Formula & Space group & System & Method & Remark & Result \\
\hline
PtIn2 & Fm-3m & Cu substituting for In, 1 in 16 & HSE06 & doubtful & energy of substitution 1.08 eV \\
hexagonal CuAl$_5$ intermetallic & P$\bar{6}$m2, No. 187 & neutral vacant Al site (Va$_\text{Al}$) (site 3 of 3), 24-atom simulation cell, Cu-rich chemical potentials & r2SCAN & - & energy of formation 0.70 eV \\
orthorhombic SrZnGa$_2$Sn intermetallic & Imm2, No. 44 & neutral Sn interstitial (Sn$_\text{i}$), 25-atom supercell, elemental reference states & PET-OMat-S (machine-learned potential) & - & energy of formation 2.49 eV \\
HfS2 & R-3m & - & MGGAC & - & calculated lowest direct bandgap 2.548 eV \\
hexagonal barium gallium silicide (Ba$_2$Ga$_3$Si) & P$\bar{6}$m2, No. 187 & neutral vacant Ga site (Va$_\text{Ga}$) (site 1 of 3), cell size N$_{atoms}$ = 24 & PBEsol & - & density of states N(E) averaged over approximately E$_F$ ± 0.4 eV 0.581 states/eV per atom \\
TiW2 & Fd-3m & Zr substituting for Ti, 1 in 8 & PBEsol & - & energy of substitution -0.50 eV \\
rhombohedral indium zirconium iodide (In$_2$ZrI$_6$) & R$\bar{3}$, No. 148 & freestanding sheet, layer number N = 1 & HISS & - & electron affinity 3.90 eV \\
rhombohedral ordered ZnSe$_{0.5}$Te$_{0.5}$ & R3m, No. 160 & neutral Te-on-Zn antisite (Te$_\text{Zn}$) (next to 3 Se and 1 Te), 28-atom supercell, elemental reference states & r²SCAN+SOC & doubtful: it includes the strain energy of another functional's geometry & energy of formation 3.06 eV \\